First-principles data

rhombohedral Pd₅Sn [No. 155], (101̄0) surface, 8.3 Å slab | HSE12s (remark: doubtful) | density of states N(E) averaged over approximately EF ± 0.2 eV 0.489 states/eV per atom